DFT results

Calculations on GaScO3 in #148 (at the lattice parameters of InGaO3) with TPSS yield a computed smallest valence-to-conduction band gap at the same k-point of 4.065 eV.
With TPSS, we obtain for YScIn2N4 in Pmmm (remark: doubtful: the gap is so narrow that the bands may be crossed or inverted) a computed smallest valence-to-conduction band gap at the same k-point of 0.077 eV.
Calculations on K6Si2O7 in #14 with PBE+D3 yield a computed smallest valence-to-conduction band gap at the same k-point of 3.737 eV.
With r²SCAN, we obtain for LuScTa2O8 in P2 a computed smallest valence-to-conduction band gap at the same k-point of 4.694 eV.